Q: What does HSE06 hybrid DFT give for Sb replacing N (Sb_N) in GaN (charge +1, spin 1/2, about C1 symmetry, nucleus: Ga with 3 N at 1.92 to 1.94 Å and 1 Sb at 2.41 Å, 2.41 Å from the atom with the most spin) (remark: the isotropic part lacks core polarization)?
A: The smallest-magnitude principal value of the ⁶⁹Ga hyperfine tensor is -27.8 MHz, the middle principal value of A(⁶⁹Ga) by magnitude is -45.0 MHz and the ⁶⁹Ga principal hyperfine coupling constant (largest in magnitude) is -45.7 MHz.

Q: What does HSE06 hybrid DFT give for the O–Al complex (O_i–Al_Ga) in beta-Ga2O3 (charge -1, spin 1/2, on the Ga site with 6 O at a mean 2.00 Å, about C1 symmetry, nucleus: Ga with 5 O at 1.87 to 2.00 Å, 2.0 Å from the atom with the most spin) (remark: this charge is never the stable one; the isotropic part lacks core polarization)?
A: The smallest-magnitude principal value of the ⁶⁹Ga hyperfine tensor is -77.8 MHz, the middle principal value of A(⁶⁹Ga) by magnitude is -79.1 MHz and the ⁶⁹Ga principal hyperfine coupling constant (largest in magnitude) is -82.7 MHz.